Simulation summary

## reaction Co(acac)3* → Co(CH3C(O)CHC(CH2)O)(acac)2* + H* on Co/Si-terminated CoSi(100), acac: acetylacetonate
RPBE//rev-vdW-DF2 results
remark: this method puts whole depositions too far uphill
reaction energy for separately adsorbed reactants and products: -0.15 eV